DFT results

amorphous Ga-Zn-O with Ga:Zn = 1:5, O atom (bonded to 1 Ga and 3 Zn; 2.66 Å from the defect) at an O vacancy holding two H (charge 0; as two H on metals; the missing O was bonded to 1 Ga and 3 Zn; nearest metals Ga at 1.6 Å, Zn at 2.1 Å, Zn at 2.2 Å, Zn at 3.0 Å and Zn at 3.5 Å) by r2SCAN (remark: such values missed their lab check; a learned potential made the glass; includes a lasting rearrangement of the glass) -> ¹⁷O quadrupolar coupling constant C_Q -2.50 MHz, quadrupolar asymmetry 0.52